First-principles data

- amorphous In-Ga-O with In:Ga = 1:5, O atom (of a hydroxyl; neighbours Ga at 1.85 Å (which has 4 O), In at 2.12 Å (6 O); H at 1.019 Å; 1.02 Å from the defect) at interstitial H (charge +1; as a hydroxyl; nearest metals Ga at 2.4 Å, Ga at 2.5 Å, In at 2.5 Å, Ga at 2.7 Å and Ga at 3.3 Å): LAK ΔSCF on r2SCAN geometries (remark: a learned potential made the glass; without the cell's charged background, about 0.2 eV higher per unit of positive charge) XPS chemical shift ΔEb of the O 1s level relative to its mean in the defect-free film 0.81 eV
- amorphous In-Zn-O with In:Zn = 1:5, O atom (bonded to 1 In and 3 Zn; 2.67 Å from the defect) at interstitial H (charge -1; as H on metal; nearest metals Zn at 1.6 Å, Zn at 1.8 Å, Zn at 2.2 Å, Zn at 3.3 Å and Zn at 3.3 Å): r2SCAN meta-GGA (remark: not checked against measurements; a learned potential made the glass; usually not the lowest form at this charge; includes a lasting rearrangement of the glass; without the cell's charged background, about 0.2 eV higher per unit of positive charge; with the core hole its sign may differ) initial-state O 1s core-level shift (CLS) from the mean O binding energy in the defect-free film -0.15 eV, O 1s binding energy shift in the initial-state approximation, relative to the same atom without the defect -0.24 eV
- junction of amorphous HfO2 and amorphous SiO2 between TiN(001) slabs with its oxygen content raised by 1.7 atoms per square nanometer, O atom (bonded to 2 Hf at 2.05 to 2.14 Å and 1 Ti at 2.06 Å; 2.8 Å from the defect's centre; 2.1 Å into the amorphous HfO2 from the electrode's outer plane) at an N vacancy (in the electrode's outer plane against the amorphous HfO2) in a stack: PBEsol ΔSCF on r2SCAN geometries (remark: atoms' shifts narrowly missed their lab check; one small model of the interface; the stack has a lower, rebuilt form) ΔBE (O 1s, same atom, with defect minus without) 0.11 eV, initial-state contribution to the O 1s core-level shift relative to the same atom without the defect 0.15 eV, final-state (screening) contribution to the O 1s binding energy shift relative to the same atom in the defect-free structure -0.04 eV
- BeTe [F-43m], mode I cleavage on (110), separated between two adjacent mixed Be–Te layers, originally 2.00 Å apart: HSE06 on r2SCAN geometries (remark: not checked against measurements) relaxed work of separation W_sep in the 1×1 surface cell (both surfaces combined) 0.895 J/m2
- nucleophilic cleavage by F⁻ of the Si–N bond in the Si(NH2)2(OH)-NHSiH3 cluster model of Si3N4 in aqueous media, 2 additional explicit water molecules, 1 M etchant, associative mechanism: DLPNO-CCSD(T)/CBS//B3LYP-D4 plus ωB97M-V/SMD solvation (remark: this method missed its lab check) Gibbs free energy of the reactant complex relative to the separated reactants at 25 °C 13.5 kJ/mol, ΔG_TS1 relative to the sum of the isolated reactants (Si–F bond making, T = 25 °C) 53.4 kJ/mol, Gibbs free energy of the first intermediate (adduct) relative to the separated reactants at 25 °C 21.3 kJ/mol, ΔG(separated reactants → TS2) at 25 °C (H transfer) 62.0 kJ/mol, Gibbs free energy of the second intermediate (adduct) relative to the separated reactants at 25 °C 61.9 kJ/mol, relative Gibbs energy of the post-reaction complex (25 °C, separated reactants as zero) 0.3 kJ/mol
- B on Si's site with added H near the interface of SiO2 on Si0.75Ge0.25(001) strained to Si, distance from interface 1 into the Si0.75Ge0.25: 3.5 Å: HISS (remark: one site in one model; not checked against measurements) passivation energy referenced to molecular H2 (negative = exothermic, EF at mid-gap of Si0.75Ge0.25) 0.44 eV
- InMe3 adsorbed on α-cristobalite SiO2(101) with 4.9 Cl per nm², associative (non-dissociative) adsorption at 0.61 nm⁻²: HSE06-D3//r2SCAN+rVV10 (remark: not checked against measurements) energy of adsorption, negative when adsorption is favorable -0.52 eV
- OH-terminated bixbyite In2O3(111) with a bridging OH density of 3.4 nm⁻², surface O atom (bonded to H and In, and to Ga of the adsorbate; 0.8 Å above the adsorbate-free surface's top heavy atom) beside the adsorbed product of the step O-H* + GaEt3 → O-GaEt2* + C2H6, adsorbed at an areal density of 0.56/nm²: PBEsol ΔSCF on r2SCAN+rVV10 geometries (remark: its lab check passed, but had no case like this; the product may have lower forms) O 1s BE (vs. E_vac of the adsorbate-free surface, one-point calibration to experiment) 535.80 eV, O 1s core-level shift with respect to the substrate line 1.74 eV
- amorphous In-Ga-O with In:Ga = 1:2, O atom (bonded to 3 Ga; 3.70 Å from the defect) at interstitial H (charge +1; as a hydroxyl; nearest metals Ga at 2.5 Å, Ga at 2.7 Å, Ga at 2.7 Å, In at 2.7 Å and Ga at 3.3 Å): r2SCAN meta-GGA (remark: not checked against measurements; a learned potential made the glass; without the cell's charged background, about 0.2 eV higher per unit of positive charge; with the core hole its sign may differ) initial-state O 1s core-level shift (CLS) from the mean O binding energy in the defect-free film 0.00 eV, O 1s binding energy shift in the initial-state approximation, relative to the same atom without the defect 0.28 eV
- the reaction AlH(dmap)* → Al(dmap)* + H* on Al-terminated Ni2Al3(10-11), dmap: 1-dimethylamino-2-propoxide: RPBE//rev-vdW-DF2 reaction barrier measured from the adsorbed reactant 0.47 eV
- AlN(10-10), with one OH on each top Al and one H on each top N, band of the O-H stretch of OH bonded to Al (one mode per cell) at the reacting site after the step O-H* + HfCl4 → O-HfCl3* + HCl, 0.9 nm² cell: HSE06-D3(BJ) (remark: the product may have lower forms) vibrational frequency in the harmonic approximation 3881 1/cm
- 4H-SiC [P6_3mc], nearest-neighbor N_C–Cl_C pair, 4H polytype, charge +1, spin 1/2, on the hexagonal site of C and the hexagonal site of C, about C1 symmetry, nucleus: Cl with 3 Si at 2.21 to 2.43 Å, part of the defect, 2.43 Å from the atom with the most spin: HSE06 hybrid DFT ³⁵Cl NQCC 22.0 MHz, quadrupolar asymmetry parameter ηQ 0.75, net spin within the atom's Voronoi cell 0.020 electrons, s contribution to the site's PAW-sphere spin magnetisation 0.005 electrons, integrated p spin density inside the atomic PAW sphere 0.006 electrons, d-projected spin magnetization within the atom's PAW sphere 0.003 electrons
- beta-Ga2O3 [C2/m], nearest-neighbor H_i–Li_Ga pair, charge +1, spin 1, on the Ga site with 4 O at a mean 1.84 Å, about Cs symmetry, nucleus: Ga with 4 O at 1.83 to 1.86 Å, 3.26 Å from the atom with the most spin, mean of 2 alike: HSE06 hybrid DFT (remark: the isotropic part lacks core polarization) ⁶⁹Ga principal hyperfine coupling constant (smallest in magnitude) -9.24 MHz, intermediate-magnitude principal value of the ⁶⁹Ga hyperfine tensor -10.0 MHz, largest-magnitude principal value of the ⁶⁹Ga hyperfine tensor -10.1 MHz
- clean Si(001)-(2×1) surface, band of the antisymmetric Si-C stretch of C bonded to B and three Si (one mode per cell) at the reacting site after the step BH3(g) → BH2* + H* (at the two atoms of one dimer (bare Si and bare C)), cell covering 2.4 square nanometres: rev-vdW-DF2 (remark: not checked against measurements; the product may have lower forms; less sure, as it couples to atoms that were held) infrared intensity I⊥ (per cell, field perpendicular to the surface plane) 0.0 km/mol
- near-interface V_C at SiO2/4H-SiC(11-20), 4-fold Si-coordinated site in 4H-SiC, 2.3 Å away from interface 1: HSE06 hybrid DFT (remark: one site in one model; the carrier is trapped on other atoms nearby; involves a charge that breaks a bond of the interface's own; this method missed its lab check) vertical transition level for charge +1 to 0 above the VBM of 4H-SiC 1.88 eV, energy gained by relaxing the defect in charge state 0 from the geometry of charge state +1 0.57 eV, vertical transition level for charge 0 to +1 above the VBM of 4H-SiC 0.75 eV, energy gained by relaxing the defect in charge state +1 from the geometry of charge state 0 0.56 eV, ΔQ = (Σ mi ΔR_i²)^½ between charge states +1 and 0 1.5 amu^½ Å
- C2H5 adsorbed on Rh(111) with a precoverage of 3.0 PF3 nm⁻², 1.01 nm² of surface per periodic cell: rev-vdW-DF2 smallest bond length between C of the adsorbate and Rh of the surface 2.10 Å, longest intra-adsorbate C-H bond length 1.11 Å, C–C bond length in the adsorbate 1.51 Å
- Mo [Im-3m], W_Mo + C_i defect complex, 108-site supercell, pair separation 4.84 Å, 1 common host neighbor, C coordinated by 6 Mo: r2SCAN meta-GGA minimum C-Mo distance 1.95 Å
- an O vacancy holding one H in amorphous In-Si-Zn oxide (In:Si:Zn = 3:1:2), charge +1, with H bonded to In at 1.86 Å, In at 1.87 Å, and 2.69 Å from the nearest O: r2SCAN meta-GGA (remark: a learned potential made the glass; this method's wavenumbers just missed their lab check) highest harmonic wavenumber of H 1459 1/cm, Bader charge of the hydrogen atom -0.40 e
- amorphous InGaZnO4 surface with 6.9 OH groups per nm², band of the Al-O stretch of O bonded to Al, Ga and In (mixed with the In-O stretch of O bonded to Al, Ga and In; one mode per cell) at the reacting site after the step O-AlMe(OiPr)* + H2O → O-Al(OH)(OiPr)* + CH4 (earlier: AlMe2(OiPr) monomer binds at O-H and loses Me as CH4), cell covering 1.2 square nanometres: DFT (PBEsol) (remark: not checked against measurements; one small patch, and a learned potential made the glass; the product may have lower forms; rough, from few k-points) absolute IR intensity A per cell (E ∥ surface, both directions summed) 780 km/mol
- F at a subsurface interstitial site of Ru(10-11), F in its lowest-energy position at 2.15–4.3 Å depth, 1.5 atoms nm⁻²: RPBE on rescaled rev-vdW-DF2 geometries (remark: the same calculation in rev-vdW-DF2 missed its lab check on pure metals; metastable, as a structure with a displaced host atom lies lower) absorption energy of fluorine with respect to gaseous HF minus half a molecule of H2 (negative values are exothermic) 5.98 eV, ΔE vs. F(ads) 6.26 eV
- gaseous Sc(NH2)(NEtMe)2, name: amidobis(ethylmethylamido)scandium: ωB97M-V//ωB97X-D3(BJ) (remark: not checked against measurements) ionisation energy (vertical) 7.60 eV, ionization energy (adiabatic, cation rearranged) 6.86 eV, adiabatic electron affinity 0.10 eV, E(neutral) − E(anion) at the anion's equilibrium geometry 0.36 eV
- tetragonal ZrO2, C_i defect: DD-RSH-CAM minimum C–O interatomic distance in charge state -2 1.40 Å
- SiHCl2 adsorbed on Ru/Si-terminated CsCl-type RuSi(110) precovered with 6.2 CO per nm², 0.97 nm² of surface per periodic cell: rev-vdW-DF2 net Bader charge of the adsorbate 0.00 e, adsorption-induced work function change 0.08 eV, highest harmonic wavenumber of the adsorbate 1487 1/cm
- Si4O5N2 on Si(001), Si dangling bond (backed by three Si, a centre of the Pb family) with added O near the interface, 0.9 Å into the Si from interface 1: HSE06 hybrid DFT (remark: one site in one model; shallow levels aren't counted; a lower structure may be missing; the passivant also bonds to other atoms; its rebonding leaves an atom further out short of a bond) q(EF = E_VBM), Si 1 e, thermodynamically stable charge state for EF at the Si CBM -1 e
- formation of [Ta(H3SiO4)2(OH)4]⁻ and H2O from [TaO(H3SiO4)(OH)3(H2O)]⁻ and H4SiO4 in aqueous media, ligand, in any protonation state: silicate: ωB97M-V/SMD//B3LYP-D4 with 12 explicit outer waters (remark: not checked against measurements, and ωB97M-V/SMD's mean absolute error on binding constants is 2.5 log units) log K value for the reaction at 25 °C 4.6, standard reaction Gibbs energy at 25 °C -26.0 kJ/mol
- O vacancy near the interface of SiO2 on Si3N4 (model 2), at a depth of 0.6 Å in amorphous SiO2 from interface 1, 2-fold coordinated by Si: r2SCAN meta-GGA (remark: one site in one model; the same calculation in HSE06 missed its lab check) effective U for charge state +1 -0.04 eV, effective U for charge state 0 2.63 eV, effective U for charge state -1 1.34 eV
- a regular Hf-O bond near the interface of HfO2 on Ge(001), 1.8 Å into the amorphous HfO2 from interface 1, the upper (001) face of Ge against HfO2, total charge 0, reaction: among the atoms of Hf-O + HF, a step that breaks O-Hf, O-Hf, O-Hf, O-Hf, Hf-O and O-H and forms O-Hf and O-H: r2SCAN meta-GGA (remark: one path at one site in one model; a more direct path may be much lower; not checked against measurements) apparent reaction barrier measured from the isolated neutral site and gaseous HF 0.20 eV
- reaction Sc(N(CH3)2)3* → Sc(N(CH3)2)2* + N(CH3)2* on Al/Sc-terminated Al3Sc(111) precovered with 6.9 CH3 per nm², 2.03 nm² of surface per periodic cell: harmonic transition-state theory on RPBE//rev-vdW-DF2 (remark: getting through the layer probably has a higher barrier; may be too fast, as any rise to the separated fragments isn't counted; the reactant is unbound in this method, so this means little) decadic logarithm of the forward rate coefficient in s⁻¹ at 200 °C -14.5, decadic logarithm of the forward rate coefficient in s⁻¹ at 300 °C -10.2, decadic logarithm of the forward rate coefficient in s⁻¹ at 400 °C -7.2
- aq. HO2⁻ oxidation of Si(GeH3)(OH)2-GeH3 (Si-Ge bond, cluster model for SiGe), stepwise oxidation mechanism, 2 additional explicit waters, etchant concentration 1 mol/L: ωB97M-V/SMD//B3LYP-D4 (remark: this method missed its lab check; the change with temperature is unreliable; rough, as its top isn't a saddle; ωB97M-V's barriers for Ge and SiGe are far above those from measured etch rates) overall free-energy barrier ΔG‡ (80 °C, largest climb from the reactants or any earlier minimum) 35.4 kJ/mol, lg(k/s⁻¹) per bond from Eyring theory at 80 °C and c(etchant) = 1 mol/L 7.6
- OH⁻-induced Si–Si cleavage of Si(SiH3)(OH)2-SiH3 in water (cluster model for Si), 1 extra explicit H2O, 1 M etchant, associative mechanism: ωB97M-V/SMD//B3LYP-D4 (remark: this method missed its lab check; with so few waters the barrier may be far off) overall free-energy barrier ΔG‡ (25 °C, largest climb from the reactants or any earlier minimum) 42.4 kJ/mol, lg(k/s⁻¹) per bond from Eyring theory at 25 °C and c(etchant) = 1 mol/L 5.4
- gas-phase dissociative ionization e⁻ + InCl2(hfac) → InCl2⁺ + hfac + 2 e⁻, hfac: hexafluoroacetylacetonato: ωB97M-V//ωB97X-D3(BJ) (remark: not checked against measurements) thermochemical threshold at 0 K 11.88 eV
- intermediate in the aqueous cleavage of the Si-H bond of Si(OH)-H on an edge of a ten-atom cage cut from silicon and capped with H, as on a (100) face (a cluster model of silicon) by HF with H3O⁺, 3 further explicit waters, etchant at 1 mol/L, its parts already together, associative path; at this point: adduct: B3LYP-D4/C-PCM distance between the central Si and the leaving H 1.476 Å, new Si–F bond length 1.761 Å, angle between the newly bound group and the leaving group at the reaction center 94 °